formula	space group	theory	formation energy [eV atom⁻¹]
monoclinic CoPdTe4	C2/m, no. 12	r²SCAN+rVV10	-0.26
monoclinic LaMg9Al3	C2/m, no. 12	r²SCAN	-0.11
monoclinic LaCe5N6	C2/m, no. 12	r²SCAN	-1.67
Zr5RuCu4	P4/mmm	r²SCAN	-0.23
orthorhombic SnOF2	Pca21, no. 29	r²SCAN+rVV10	-2.31
trigonal LiCoS2	P-3m1, no. 164	r²SCAN	-0.89
monoclinic La3Co2Al3	C2/m, no. 12	r²SCAN	-0.34
Tl2(HF2)2F	P-1	r²SCAN	-1.82
Au3Al2	Pnma	r²SCAN	-0.36
orthorhombic CoInGaO4	Imma, no. 74	r²SCAN+U	-1.80
HfTi4Ta3N8	R-3m	r²SCAN	-1.59
orthorhombic MoNi3P2	Pmc21, no. 26	r²SCAN	-0.56
BaAg2AlS4	I222	r²SCAN	-1.11
hexagonal Ca2ZnGe3	P63/mmc, no. 194	r²SCAN	-0.57
monoclinic RbLiUBr5	C2/c, no. 15	r²SCAN+U	-1.83
rhombohedral BaMn2V2O8	R-3, no. 148	r²SCAN+U	-2.57
InGa	Pmmm	r²SCAN	0.10
orthorhombic PdPt2B	Imma, no. 74	r²SCAN	-0.21
rhombohedral Sr2Cu12Zn5	R-3m, no. 166	r²SCAN	-0.07
LiMgRhO4	Imma	r²SCAN	-1.69
cubic Li6ZnI8	Fm-3m, no. 225	r²SCAN+rVV10	-1.20
orthorhombic Zn2PtO4	Imma, no. 74	r²SCAN	-1.22
Hf2Rh5Al	Pbam	r²SCAN	-1.01
tetragonal VRh2Cu	P4/mmm, no. 123	r²SCAN	-0.28
orthorhombic Bi2CuZrS5	Cmc21, no. 36	r²SCAN+rVV10	-0.79
monoclinic La5Rh2O12	C2/m, no. 12	r²SCAN	-2.79
tetragonal LaMn2C2	I4/mmm, no. 139	r²SCAN	-0.18
tetragonal LaAgOS	P4bm, no. 100	r²SCAN	-2.23
orthorhombic MnCo5Al6	Cmmm, no. 65	r²SCAN	-0.47
tetragonal TaPt6Ga	P4/mmm, no. 123	r²SCAN	-0.64
monoclinic Ac2HgPuO8	P2/m, no. 10	r²SCAN	-2.47
tetragonal Ba2ZnGa3Sn4	P-4m2, no. 115	r²SCAN	-0.43